HSE06 on r2SCAN geometries run on amorphous InGaZnO4 (cooled at 270 K/ps), Ga atom (bonded to 4 O; to 5 O without the defect; 2.35 Å from the defect) at an O vacancy holding one H (charge +1; as H on metal; the missing O was bonded to 2 In and 2 Ga; nearest metals Ga at 1.8 Å, In at 2.1 Å, Ga at 2.3 Å, In at 2.5 Å and In at 3.6 Å) (remark: such values missed their lab check; a learned potential made the glass) finished: quadrupole coupling C_Q of ⁷¹Ga = -14.5 MHz